tricarbonyl(1,3-cyclohexadiene)ruthenium adsorbed on bare α-MoO3(010), adsorbed as the whole molecule, 0.77 per square nanometre / r2SCAN+rVV10 (remark: not checked against measurements; the gap nearly closes, so it's sensitive to the cell and method) / adsorption energy, defined as E(adsorbate/surface) − E(surface) − E(free adsorbate): -0.56 eV
WSi2 (I4/mmm), randomly placed interstitial O atoms, 12.2 per 100 lattice sites, atoms at rest, averaged over directions / r2SCAN + Kubo-Greenwood on PBEsol geometries (remark: not checked against measurements; the true value may be far higher, owing to localization; the host has few or slow carriers, so it may be off severalfold) / electrical resistivity in the T → 0 limit: 797 micro-ohm cm / ratio of residual resistivity ρ_0 to defect content: 65 μΩ cm per % of sites